First-principles data

Co2P3O10 [No. 4], element: Li / r²SCAN+U / mean binding energy of Li in the voids: 4.93 eV per atom / mean voltage on filling with Li: 4.93 V / swelling on filling with Li: 1.7 % / energy above rivals once filled with Li: -4 meV per atom / mean voltage of filling it with Li: 4.93 V
nickel(II) chromate [No. 63], element: Li / r²SCAN+U / avg. E_bind of interstitial Li: 3.00 eV atom⁻¹ / average lithium insertion voltage: 3.00 V / volume increase of the Li-filled structure relative to the unfilled host: 3.8 % / inserted Li per f.u.: 1 / energy above competing phases after full Li insertion: 70 meV atom⁻¹
CaMn(BO3)2 [No. 148], element: Li / r²SCAN+U / mean binding energy of Li in the voids: 2.86 eV per atom / mean voltage on filling with Li: 2.86 V / swelling on filling with Li: 13.4 % / energy above rivals once filled with Li: 37 meV per atom / mean voltage of filling it with Li: 2.86 V
CaCoF6 [No. 148], element: Li / r²SCAN+U / avg. E_bind of interstitial Li: 5.88 eV atom⁻¹ / average lithium insertion voltage: 5.88 V / volume increase of the Li-filled structure relative to the unfilled host: 10.5 % / inserted Li per f.u.: 1 / energy above competing phases after full Li insertion: 40 meV atom⁻¹
manganese(IV) oxide [No. 58], element: Li / r²SCAN+U / avg. E_bind of interstitial Li: 3.43 eV atom⁻¹ / average lithium insertion voltage: 3.43 V / volume increase of the Li-filled structure relative to the unfilled host: 7.2 % / inserted Li per f.u.: 0.33 / energy above competing phases after full Li insertion: 26 meV atom⁻¹
CuNiO(PO4) [No. 12], element: Li / r2SCAN / avg. E_bind of interstitial Li: 3.50 eV atom⁻¹ / average lithium insertion voltage: 3.50 V / volume increase of the Li-filled structure relative to the unfilled host: 2.5 % / inserted Li per f.u.: 0.5 / energy above competing phases after full Li insertion: 65 meV atom⁻¹
YCoGa5 [No. 123], element: Li / r2SCAN / avg. E_bind of interstitial Li: -0.02 eV atom⁻¹ / average lithium insertion voltage: -0.02 V / volume increase of the Li-filled structure relative to the unfilled host: 20.7 % / inserted Li per f.u.: 2 / energy above competing phases after full Li insertion: 123 meV atom⁻¹
MgNiCo3O8 [No. 160], element: Li / r²SCAN+U / mean binding energy of Li in the voids: 4.90 eV per atom / mean voltage on filling with Li: 4.90 V / swelling on filling with Li: 0.6 % / energy above rivals once filled with Li: 2 meV per atom / mean voltage of filling it with Li: 4.90 V
NaCrTi3O8 [Cm], element: Li / r²SCAN+U / avg. E_bind of interstitial Li: 1.28 eV atom⁻¹ / average lithium insertion voltage: 1.28 V / volume increase of the Li-filled structure relative to the unfilled host: 2.8 % / inserted Li per f.u.: 1 / energy above competing phases after full Li insertion: 41 meV atom⁻¹
MgMn2Cr2O8 [No. 44], element: Li / r²SCAN+U / mean binding energy of Li in the voids: 3.80 eV per atom / mean voltage on filling with Li: 3.80 V / swelling on filling with Li: 2.0 % / energy above rivals once filled with Li: 10 meV per atom / mean voltage of filling it with Li: 3.80 V
LiTi2V2O6 [No. 12], element: Li / HSE06 / mean binding energy of Li in the voids: 1.52 eV per atom / mean voltage on filling with Li: 1.52 V / swelling on filling with Li: 3.0 % / calculated band gap once filled with Li: 2.16 eV / largest strain on filling it with Li: 1.7 % / mean voltage of filling it with Li: 1.52 V
ZnCrF6 [No. 148], element: Li / r²SCAN+U / avg. E_bind of interstitial Li: 5.18 eV atom⁻¹ / average lithium insertion voltage: 5.18 V / volume increase of the Li-filled structure relative to the unfilled host: 5.7 % / inserted Li per f.u.: 1 / energy above competing phases after full Li insertion: 22 meV atom⁻¹